Calculated properties

compound & symmetry & system & functional & result & observed \\
\hline
tetragonal perovskite SrRuO3 & No. 140 & P = 3 GPa & DFT-LDA & magnetization M 0.24 μB per atom & SrRuO3 (orthorhombic perovskite, Pnma) at ambient pressure: saturation moment per atom 0.28 μB \\
Na2ScTiO4 & No. 10 & - & r2SCAN meta-GGA & unit-cell parameter a 5.376 Å; b-axis length 3.089 Å; lattice parameter c 5.680 Å; crystal density 3.762 g/cc; mean NN distance 2.164 Å; interaxial angle β in the conventional cell 108.4 ° & - \\